First-principles data

## monoclinic Cr₂F₅ (space group C2/c)
r2SCAN results
density ρ: 3.71 g/cc
energy above the convex hull of competing phases: 28 meV per atom
cohesive energy per atom: 4.55 eV/atom

## triclinic NiV₂O₆
r2SCAN+U+rVV10 results
density ρ: 4.42 g/cc
energy above the convex hull of competing phases: -9 meV per atom

## orthorhombic CuInTeS (space group I2₁2₁2₁)
r2SCAN results
density ρ: 5.50 g/cc
energy above the convex hull of competing phases: 49 meV per atom
cohesive energy per atom: 3.33 eV/atom

## tetragonal Cu₃Ag₂ (space group P4/nmm)
r2SCAN results
density ρ: 9.78 g/cc
energy above the convex hull of competing phases: 47 meV per atom
cohesive energy per atom: 3.44 eV/atom
density of states at the Fermi level: 0.29 per eV per atom

## orthorhombic Sr₃In₂P₄ (space group Pnnm)
r2SCAN results
density ρ: 4.20 g/cc
energy above the convex hull of competing phases: -14 meV per atom
cohesive energy per atom: 3.66 eV/atom
experimental value: density = 4.28 g/cm³ (orthorhombic, X-ray density)

## orthorhombic Nd₃NSe₃ (space group Pnma)
r2SCAN+rVV10 results
density ρ: 6.41 g/cc
energy above the convex hull of competing phases: -7 meV per atom

## orthorhombic Y₄Ga₃Ge (space group Pmm2)
r2SCAN results
density ρ: 5.62 g/cc
energy above the convex hull of competing phases: -1 meV per atom
cohesive energy per atom: 4.45 eV/atom
density of states at the Fermi level: 0.50 per eV per atom

## orthorhombic BaZnGeSe₄ (space group Ama2)
r2SCAN results
density ρ: 4.78 g/cc
energy above the convex hull of competing phases: -3 meV per atom
cohesive energy per atom: 3.62 eV/atom
experimental value: density = 4.897 g/cm³ (orthorhombic, from X-ray cell)